First-principles data

Sc3BO6(0 2 1) surface (Cmc21)
functional: r2SCAN+rVV10
surface energy per unit area: 1.3 J/m^2

ZrHf3O(1 -1 0) surface (P-1)
functional: r2SCAN meta-GGA
surface energy per unit area: 2.1 J/m^2

AuIrTi6(1 1 1) surface (Pm-3)
functional: r2SCAN meta-GGA
surface energy per unit area: 2.1 J/m^2

Nb4Ta4Ti(1 1 0) surface (I4/mmm)
functional: r2SCAN meta-GGA
surface energy per unit area: 2.3 J/m^2